crystal	space group	theory	heat of formation [eV per atom]
Pt5SiP	P4/mmm	r2SCAN	-0.34
La3YS6	P3m1	LDA	-2.25
PtAg	P-6m2	r2SCAN	-0.06
CuAl3As2Te2	P-4m2	PBEsol	-0.35
HfTiZnGa	I-4m2	PBEsol	-0.36
Sn5HgSe6	C2/m	r2SCAN	-0.36
SrRhO6I	P312	r2SCAN+D3(BJ)-ATM	-1.37
Sr5Mg	R32	r2SCAN	0.07